DFT results

orthorhombic SrCaSb2O4Cl2 (space group Amm2) was studied in HISS+SOC, where its lowest zone-centre optic mode frequency (negative when imaginary) equals 94.46 1/cm.
cubic Rb2NaCaF6 (space group Fm-3m) (at 6 GPa) was studied in HISS, where its lowest zone-centre optic mode frequency (negative when imaginary) equals -58.64 1/cm.
Within DFT (PBEsol), Ge2C3 (space group C2/m) is found to have a lowest zone-centre optic mode frequency (negative when imaginary) of 33.47 1/cm.
3R-NbS2 (+0.5% biaxial strain parallel to (0001)) was studied in optB88-vdW, where its lowest zone-centre optic mode frequency (negative when imaginary) equals 204.2 1/cm.
rhombohedral Ti2N (space group R-3m) was studied in PET-OMAD-S (machine-learned potential), where its lowest zone-centre optic mode frequency (negative when imaginary) equals 235.7 1/cm.
uzonite (As4S5) (at 2 GPa) was studied in r2SCAN+D3(BJ), where its lowest zone-centre optic mode frequency (negative when imaginary) equals 37.72 1/cm.
Within DFT (PBEsol), rhombohedral MgZnO2 (space group R3m) (at 10 GPa) is found to have a lowest zone-centre optic mode frequency (negative when imaginary) of 103.0 1/cm, a mean phonon thermal conductivity κph at a temperature of 300 K of 41.78 W m-1 K-1, a lattice thermal conductivity perpendicular to the c axis at 300 K of 47.20 W m-1 K-1 and a κph ∥ c at 300 K of 30.93 W m-1 K-1.
trigonal RbCdInBr6 (space group P312) (cell parameters taken from RbCdInCl6) was studied in r2SCAN+D3(BJ)-ATM, where its lowest zone-centre optic mode frequency (negative when imaginary) equals 24.39 1/cm, its average high-frequency dielectric constant equals 3.377, its polarization-averaged long-wavelength refractive index equals 1.838 and its Δn (ne − no) equals -0.099.